Relaxed structures from a DFT study of these cases:
- interstitial F in Pd (Fm-3m)
- a neutral Pd vacancy in Pd (Fm-3m)
- F trapped at a vacancy in Pd (Fm-3m)
- F migration by the interstitial mechanism in Pd (Fm-3m)

They can include metastable forms, forms that only their symmetry keeps from distorting, and reference structures, such as a clean host or a free molecule. Many lattices were held, and may come from another functional. Learned potentials proposed many of the starting structures, and made any amorphous part.

A supercell (1 F and 108 Pd atoms), relaxed in r2SCAN:
109
Lattice="0 -11.7444 0 -11.7444 0 0 0 0 -11.7444" pbc="T T T"
Pd -11.741 -11.742 -11.741
Pd -5.877 -5.878 -11.739
Pd -7.621 -10.001 -10.001
Pd -10 -7.623 -9.998
Pd -3.912 -9.793 -9.791
Pd -0.007 -9.786 -9.785
Pd -5.867 -7.834 -9.784
Pd -1.958 -7.826 -9.792
Pd -7.834 -5.865 -9.786
Pd -3.908 -5.868 -9.791
Pd -0.08 -5.793 -9.815
Pd -9.792 -3.914 -9.792
Pd -5.868 -3.909 -9.792
Pd -1.972 -3.901 -9.792
Pd -7.825 -1.958 -9.792
Pd -3.899 -1.973 -9.792
Pd -0.004 -1.964 -9.792
Pd -5.791 -0.081 -9.815
Pd -9.786 -0.006 -9.786
Pd -1.962 -0.006 -9.792
F -8.798 -8.807 -8.806
Pd -5.866 -9.785 -7.832
Pd -1.958 -9.792 -7.825
Pd -3.913 -7.825 -7.825
Pd -0.007 -7.831 -7.832
Pd -9.786 -5.866 -7.832
Pd -1.963 -5.868 -7.825
Pd -5.791 -5.791 -7.803
Pd -7.825 -3.914 -7.825
Pd -3.9 -3.9 -7.824
Pd -0.004 -3.909 -7.825
Pd -9.791 -1.959 -7.826
Pd -5.868 -1.963 -7.826
Pd -1.972 -1.973 -7.824
Pd -0.08 -0.082 -7.801
Pd -7.832 -0.005 -7.833
Pd -3.909 -0.005 -7.825
Pd -10 -9.998 -7.623
Pd -7.62 -7.613 -7.616
Pd -5.877 -11.74 -5.877
Pd -7.832 -9.786 -5.867
Pd -3.909 -9.792 -5.868
Pd -9.785 -7.832 -5.867
Pd -1.963 -7.826 -5.868
Pd -11.74 -5.877 -5.876
Pd -3.886 -5.852 -5.85
Pd -9.792 -3.909 -5.868
Pd -5.85 -3.886 -5.851
Pd -1.956 -3.918 -5.866
Pd -7.825 -1.963 -5.869
Pd -3.917 -1.955 -5.867
Pd -0.022 -1.987 -5.85
Pd -1.986 -0.022 -5.851
Pd -0.08 -9.815 -5.792
Pd -5.791 -7.804 -5.791
Pd -7.802 -5.79 -5.79
Pd -9.814 -0.081 -5.792
Pd -9.791 -9.792 -3.914
Pd -5.868 -9.792 -3.909
Pd -1.972 -9.793 -3.9
Pd -7.825 -7.826 -3.915
Pd -3.899 -7.826 -3.899
Pd -0.004 -7.826 -3.91
Pd -9.791 -5.868 -3.909
Pd -5.85 -5.852 -3.886
Pd -1.955 -5.867 -3.917
Pd -7.824 -3.9 -3.9
Pd -3.907 -3.908 -3.907
Pd -0.006 -3.918 -3.917
Pd -9.792 -1.973 -3.9
Pd -5.867 -1.956 -3.917
Pd -1.966 -1.966 -3.907
Pd -7.825 -0.005 -3.909
Pd -3.917 -0.006 -3.917
Pd -0.022 -0.023 -3.887
Pd -7.825 -9.792 -1.958
Pd -3.9 -9.793 -1.972
Pd -0.005 -9.793 -1.964
Pd -9.792 -7.826 -1.96
Pd -5.868 -7.826 -1.963
Pd -1.972 -7.825 -1.973
Pd -7.825 -5.869 -1.963
Pd -3.917 -5.867 -1.955
Pd -0.021 -5.851 -1.986
Pd -9.792 -3.901 -1.973
Pd -5.866 -3.918 -1.955
Pd -1.966 -3.908 -1.966
Pd -7.824 -1.973 -1.973
Pd -3.907 -1.967 -1.966
Pd -0.006 -1.956 -1.956
Pd -9.792 -0.005 -1.964
Pd -5.85 -0.022 -1.986
Pd -1.956 -0.007 -1.956
Pd -5.791 -9.814 -0.08
Pd -0.081 -7.803 -0.081
Pd -9.815 -5.793 -0.081
Pd -7.802 -0.083 -0.082
Pd -9.787 -9.787 -0.008
Pd -1.963 -9.793 -0.005
Pd -7.834 -7.831 -0.008
Pd -3.908 -7.826 -0.005
Pd -1.986 -5.851 -0.022
Pd -7.825 -3.91 -0.005
Pd -3.917 -3.918 -0.006
Pd -0.022 -3.887 -0.022
Pd -9.792 -1.964 -0.005
Pd -5.85 -1.987 -0.022
Pd -1.955 -1.956 -0.006
Pd -3.886 -0.023 -0.022

A supercell (1 F and 107 Pd atoms), relaxed in r2SCAN:
108
Lattice="0 -11.7444 0 -11.7444 0 0 0 0 -11.7444" pbc="T T T"
Pd -9.804 -9.802 -11.743
Pd -1.953 -1.954 -11.743
Pd -9.815 -1.931 -11.741
F -0.249 -11.612 -11.554
Pd -9.801 -11.743 -9.801
Pd -11.743 -9.779 -9.778
Pd -7.832 -9.792 -9.793
Pd -3.918 -9.782 -9.784
Pd -9.782 -7.833 -9.793
Pd -5.874 -7.829 -9.788
Pd -1.959 -7.827 -9.784
Pd -11.741 -5.874 -9.788
Pd -7.83 -5.871 -9.792
Pd -3.916 -5.872 -9.787
Pd -9.789 -3.909 -9.797
Pd -5.875 -3.916 -9.791
Pd -1.954 -3.917 -9.79
Pd -7.836 -1.954 -9.797
Pd -3.915 -1.966 -9.79
Pd -0.002 -1.95 -9.796
Pd -5.87 -0.002 -9.788
Pd -1.972 -0.002 -9.771
Pd -9.782 -9.793 -7.833
Pd -5.874 -9.787 -7.83
Pd -1.959 -9.781 -7.825
Pd -11.739 -7.831 -7.831
Pd -7.831 -7.831 -7.831
Pd -3.918 -7.826 -7.826
Pd -9.783 -5.872 -7.834
Pd -5.877 -5.87 -7.828
Pd -1.957 -5.872 -7.828
Pd -11.74 -3.918 -7.831
Pd -7.834 -3.911 -7.834
Pd -3.916 -3.917 -7.829
Pd -9.79 -1.954 -7.838
Pd -5.874 -1.962 -7.833
Pd -1.954 -1.967 -7.83
Pd -7.827 -0.003 -7.832
Pd -3.911 -0.004 -7.834
Pd -0.001 0 -7.833
Pd -11.741 -9.788 -5.874
Pd -7.83 -9.791 -5.871
Pd -3.915 -9.787 -5.872
Pd -9.783 -7.834 -5.871
Pd -5.877 -7.829 -5.869
Pd -1.956 -7.828 -5.871
Pd -11.737 -5.876 -5.876
Pd -7.832 -5.87 -5.869
Pd -3.918 -5.87 -5.869
Pd -9.785 -3.911 -5.871
Pd -5.877 -3.914 -5.869
Pd -1.954 -3.917 -5.87
Pd -11.742 -1.959 -5.873
Pd -7.833 -1.957 -5.872
Pd -3.913 -1.962 -5.872
Pd -9.786 -0.003 -5.874
Pd -5.866 -0.005 -5.878
Pd -1.957 -0.003 -5.875
Pd -9.79 -9.798 -3.907
Pd -5.875 -9.791 -3.915
Pd -1.953 -9.79 -3.916
Pd -11.74 -7.831 -3.918
Pd -7.835 -7.836 -3.91
Pd -3.915 -7.83 -3.915
Pd -9.786 -5.872 -3.91
Pd -5.877 -5.87 -3.913
Pd -1.953 -5.871 -3.915
Pd -11.74 -3.915 -3.915
Pd -7.838 -3.907 -3.907
Pd -3.912 -3.912 -3.912
Pd -5.875 -1.958 -3.912
Pd -1.949 -1.956 -3.91
Pd -9.795 -1.948 -3.904
Pd -7.831 -0.004 -3.913
Pd -3.914 -0.004 -3.918
Pd -0.001 0 -3.909
Pd -7.838 -9.798 -1.953
Pd -3.913 -9.792 -1.964
Pd -9.791 -7.84 -1.953
Pd -5.874 -7.834 -1.961
Pd -1.952 -7.832 -1.964
Pd -11.741 -5.873 -1.958
Pd -7.834 -5.872 -1.958
Pd -3.912 -5.872 -1.962
Pd -5.874 -3.911 -1.958
Pd -1.949 -3.91 -1.957
Pd -3.908 -1.955 -1.956
Pd -5.872 -0.003 -1.958
Pd -1.949 0.001 -1.951
Pd -9.817 -11.743 -1.929
Pd -0.003 -9.8 -1.947
Pd -9.795 -3.903 -1.949
Pd -7.842 -1.948 -1.948
Pd -0.004 -1.933 -1.933
Pd -5.871 -9.788 -0.003
Pd -1.965 -9.78 -0.001
Pd -7.828 -7.831 -0.004
Pd -3.911 -7.834 -0.005
Pd 0 -7.834 0
Pd -9.786 -5.873 -0.003
Pd -5.867 -5.877 -0.006
Pd -1.957 -5.875 -0.003
Pd -7.831 -3.914 -0.004
Pd -3.914 -3.918 -0.004
Pd -0.001 -3.909 0
Pd -5.872 -1.958 -0.003
Pd -7.838 0.001 0.001
Pd -3.913 0 0.001

A supercell (1 F and 107 Pd atoms), relaxed in r2SCAN:
108
Lattice="0 -11.7444 0 -11.7444 0 0 0 0 -11.7444" pbc="T T T"
F -0.015 -0.038 -11.733
Pd -7.835 -9.791 -9.792
Pd -3.909 -9.791 -9.792
Pd 0 -9.8 -9.798
Pd -9.79 -7.835 -9.791
Pd -5.872 -7.832 -9.788
Pd -1.953 -7.836 -9.792
Pd -7.831 -5.872 -9.788
Pd -3.913 -5.873 -9.788
Pd 0 -5.873 -9.788
Pd -9.79 -3.911 -9.791
Pd -5.872 -3.913 -9.788
Pd -1.954 -3.911 -9.791
Pd -7.834 -1.954 -9.791
Pd -3.91 -1.954 -9.79
Pd 0.001 -1.946 -9.799
Pd -9.8 0 -9.8
Pd -5.872 0 -9.788
Pd -1.945 0 -9.799
Pd -9.79 -9.791 -7.835
Pd -5.872 -9.787 -7.832
Pd -1.953 -9.79 -7.835
Pd -7.832 -7.833 -7.833
Pd -3.912 -7.833 -7.833
Pd 0 -7.83 -7.831
Pd -9.787 -5.873 -7.832
Pd -5.872 -5.873 -7.83
Pd -1.957 -5.873 -7.832
Pd -7.832 -3.913 -7.833
Pd -3.912 -3.913 -7.833
Pd 0 -3.914 -7.832
Pd -9.79 -1.954 -7.835
Pd -5.872 -1.958 -7.832
Pd -1.954 -1.954 -7.835
Pd -7.83 0 -7.831
Pd -3.914 0 -7.831
Pd 0.001 0 -7.835
Pd -7.832 -9.787 -5.872
Pd -3.912 -9.787 -5.872
Pd 0 -9.788 -5.873
Pd -9.787 -7.832 -5.872
Pd -5.872 -7.831 -5.872
Pd -1.957 -7.832 -5.873
Pd -7.83 -5.873 -5.872
Pd -3.914 -5.873 -5.872
Pd 0 -5.871 -5.873
Pd -9.787 -3.913 -5.873
Pd -5.872 -3.915 -5.872
Pd -1.957 -3.913 -5.872
Pd -7.831 -1.958 -5.873
Pd -3.913 -1.958 -5.872
Pd 0 -1.958 -5.873
Pd -9.787 -0.001 -5.873
Pd -5.872 0 -5.873
Pd -1.957 -0.001 -5.873
Pd -9.791 -9.791 -3.91
Pd -5.872 -9.788 -3.913
Pd -1.953 -9.791 -3.911
Pd -7.832 -7.833 -3.912
Pd -3.911 -7.833 -3.912
Pd 0 -7.83 -3.915
Pd -9.787 -5.873 -3.913
Pd -5.872 -5.873 -3.915
Pd -1.957 -5.873 -3.913
Pd -7.832 -3.913 -3.912
Pd -3.912 -3.912 -3.912
Pd 0 -3.914 -3.914
Pd -9.79 -1.954 -3.911
Pd -5.872 -1.958 -3.913
Pd -1.954 -1.954 -3.91
Pd -7.831 0 -3.914
Pd -3.914 0 -3.914
Pd 0.001 -0.001 -3.911
Pd -7.836 -9.792 -1.954
Pd -3.909 -9.792 -1.954
Pd -9.791 -7.836 -1.954
Pd -5.872 -7.832 -1.958
Pd -1.953 -7.837 -1.953
Pd -7.832 -5.873 -1.958
Pd -3.912 -5.873 -1.958
Pd 0 -5.873 -1.957
Pd -9.79 -3.91 -1.955
Pd -5.872 -3.913 -1.958
Pd -1.954 -3.91 -1.954
Pd -7.835 -1.953 -1.954
Pd -3.909 -1.954 -1.955
Pd -5.872 0 -1.958
Pd 0.001 -9.801 -1.946
Pd 0.001 -1.945 -1.946
Pd -9.801 -0.001 -1.944
Pd -1.943 0 -1.946
Pd -9.803 -9.801 -0.001
Pd -5.872 -9.788 -0.001
Pd -1.941 -9.803 0.001
Pd -7.831 -7.831 -0.001
Pd -3.913 -7.832 -0.001
Pd 0.001 -7.836 0
Pd -9.787 -5.872 -0.001
Pd -5.872 -5.872 -0.001
Pd -1.957 -5.873 -0.001
Pd -7.831 -3.914 -0.001
Pd -3.914 -3.914 -0.001
Pd 0 -3.91 -0.001
Pd -5.872 -1.957 -0.001
Pd -9.799 -1.946 0
Pd -1.947 -1.947 0.001
Pd -7.835 0 0
Pd -3.909 0 0
